Calculated properties

r2SCAN+rVV10 gives AgBr₃GaI (P1, No. 1) a mean Bader charge (Ag) of 0.45 e, a mean Bader charge (Ga) of 1.31 e, a mean Bader charge (I) of -0.31 e and a mean Bader charge (Br) of -0.48 e. DFT-r2SCAN gives Al₂GaMg₈ (Immm, No. 71) a mean Bader charge (Mg) of 1.35 e, a mean Bader charge (Ga) of -3.34 e and a mean Bader charge (Al) of -3.75 e. r2SCAN+rVV10 gives Ca₂Se₄SrZn (Cmcm, No. 63) a mean Bader charge (Sr) of 1.55 e, a mean Bader charge (Ca) of 1.49 e, a mean Bader charge (Zn) of 0.76 e and a mean Bader charge (Se) of -1.32 e. r2SCAN+rVV10 predicts that Al₅AuTe₈ (P-42m, No. 111) has a mean Bader charge (Au) of -0.27 e, a mean Bader charge (Al) of 1.96 e and a mean Bader charge (Te) of -1.19 e. DFT-r2SCAN gives Ag₄Ga₂In (Cmmm, No. 65) a mean Bader charge (Ag) of -0.17 e, a mean Bader charge (In) of 0.28 e and a mean Bader charge (Ga) of 0.20 e. DFT-r2SCAN predicts that HO₇P₂Tl (P2₁/c, No. 14) has a mean Bader charge (Tl) of 1.87 e, a mean Bader charge (H) of 0.66 e, a mean Bader charge (P) of 3.88 e and a mean Bader charge (O) of -1.47 e. DFT-r2SCAN predicts that Br₇Cu₇P₁₂S₉ (P6₃mc, No. 186) has a mean Bader charge (Cu) of 0.50 e, a mean Bader charge (P) of 0.49 e, a mean Bader charge (S) of -0.61 e and a mean Bader charge (Br) of -0.56 e. DFT-r2SCAN predicts that CuIn₃Mg₃Pd₂ (P-62m, No. 189) has a mean Bader charge (Mg) of 1.57 e, a mean Bader charge (Pd) of -1.58 e, a mean Bader charge (Cu) of -0.71 e and a mean Bader charge (In) of -0.29 e. DFT-r2SCAN predicts that BiPd₂Y₂ (P4/mbm, No. 127) has a mean Bader charge (Y) of 1.70 e, a mean Bader charge (Pd) of -1.33 e and a mean Bader charge (Bi) of -0.73 e. DFT-r2SCAN predicts that CaYPt2 (Pmn21) has a mean Bader charge (Ca) of 1.38 e, a mean Bader charge (Y) of 1.76 e and a mean Bader charge (Pt) of -1.57 e. r2SCAN+rVV10 gives Ga₅I₆In (C2/m, No. 12) a mean Bader charge (In) of 0.62 e, a mean Bader charge (Ga) of 0.55 e and a mean Bader charge (I) of -0.56 e. r2SCAN+U gives Sr4CuZnW2O12 (P4/m) a mean Bader charge (Sr) of 1.64 e, a mean Bader charge (Cu) of 1.30 e, a mean Bader charge (Zn) of 1.40 e, a mean Bader charge (W) of 3.16 e and a mean Bader charge (O) of -1.30 e. DFT-r2SCAN gives AsIrNa (P4/nmm, No. 129) a mean Bader charge (Na) of 0.82 e, a mean Bader charge (Ir) of -0.47 e and a mean Bader charge (As) of -0.34 e. DFT-r2SCAN gives CuGa₁₀La₂ (I4/mmm, No. 139) a mean Bader charge (La) of 1.47 e, a mean Bader charge (Cu) of -0.37 e and a mean Bader charge (Ga) of -0.26 e. DFT-r2SCAN predicts that AgPdSn (P4/nmm, No. 129) has a mean Bader charge (Pd) of -0.44 e, a mean Bader charge (Ag) of -0.08 e and a mean Bader charge (Sn) of 0.52 e. DFT-r2SCAN predicts that Ga₂PdSiSr (Imm2, No. 44) has a mean Bader charge (Sr) of 1.36 e, a mean Bader charge (Pd) of -0.80 e, a mean Bader charge (Ga) of -0.08 e and a mean Bader charge (Si) of -0.41 e.